First-principles data

When CaAgAs(11-20) surface (P63/mmc, hexagonal) (d_slab = 4.4 Å) is calculated with r2SCAN meta-GGA, the γ_surf is 0.85 J m-2.
When SrB6(110) surface (Pm-3m, cubic) (d_slab = 14.8 Å) is calculated with SCAN (remark: doubtful: it includes the strain energy of another functional's geometry), the γ_surf is 3.09 J m-2.
We ran GGA-PBEsol on In2GaAs3(100) surface (I-4m2, tetragonal) (d_slab = 6.3 Å) and found that its γ_surf is 0.62 J m-2.
We ran PET-MAD-S 1.6+D3(BJ) (machine-learned potential) on zinc blende CuI(110) surface (d_slab = 6.3 Å) and found that its γ_surf is 0.25 J m-2.
We ran SCAN on KTlCl2(10-10) surface (P-3m1, trigonal) (d_slab = 15.0 Å) (remark: doubtful: it includes the strain energy of another functional's geometry) and found that its γ_surf is 0.18 J m-2.
We ran GGA-PBE on bcc Fe(110) surface (Im-3m, cubic) (d_slab = 4.0 Å) and found that its γ_surf is 2.44 J m-2. When Fe (Im-3m) is measured, the mean surface energy is 2 J/m² (rounded value).
We ran GGA-PBEsol on Mo2N(10-11) surface (R-3m, rhombohedral) (d_slab = 12.3 Å) and found that its γ_surf is 2.60 J m-2.
We ran r2SCAN+rVV10 on NiAgAl2(11-20) surface (R-3m, rhombohedral) (d_slab = 7.0 Å) (remark: doubtful: it includes the strain energy of another functional's geometry) and found that its γ_surf is 1.60 J m-2.
When HgPb2Sn(010) surface (Cm, monoclinic) (d_slab = 6.8 Å) is calculated with PET-OMAD-S (machine-learned potential) (remark: doubtful), the γ_surf is 0.31 J m-2.
We ran GGA-PBEsol on ordered GaP0.4As0.6(100) surface (Imm2, orthorhombic) (d_slab = 7.9 Å) and found that its γ_surf is 0.76 J m-2.
We ran PET-OMAD-S (machine-learned potential) on ordered TaAs0.5P0.5(010) surface (Imm2, orthorhombic) (d_slab = 3.4 Å) and found that its γ_surf is 2.08 J m-2.
We ran GGA-PBEsol on the (110) surface of ScTaGa2As2 (F222) (8.8 Å film) and found that its γ_surf is 0.89 J m-2.
When IrPtGeSi(100) surface (Pmn21, orthorhombic) (d_slab = 3.6 Å) is calculated with GGA-PBEsol, the γ_surf is 1.38 J m-2.
We ran DFT-LDA on the (11-20) surface of SrCdF4 (R-3m) (5.9 Å film) (remark: doubtful: it includes the strain energy of another functional's geometry) and found that its γ_surf is 0.70 J m-2.
We ran SevenNet-0 (machine-learned potential) on the (11-20) surface of ScZnInO4 (R3m) (6.8 Å film) and found that its γ_surf is 0.95 J m-2.
When the (001) surface of rock-salt NbC (Fm-3m) (6.7 Å film) is calculated with GGA-PBEsol, the γ_surf is 1.70 J m-2. In experiments on NbC (Fm-3m), the mean surface energy is 2.35 J/m².